Computed values

Formula, Space group, Functional, Remark, Formation energy from the elements [eV per atom]
Cr₂Ru₃Sn, "P4/mmm, no. 123", BEEF-vdW, doubtful: it includes the strain energy of another functional's geometry, 0.16
Sr₅PbTe₆, "P-31m, no. 162", PET-MAD-S 1.6 (machine-learned potential), -, -1.75
C₂H₈CdI₂N₄S₂, "P2₁/c, no. 14", GGA-PBEsol, doubtful: it includes the strain energy of another functional's geometry, -0.39
Co₄Ni₅In, "P4/mmm, no. 123", HSE, doubtful: the cell isn't fully relaxed, -0.08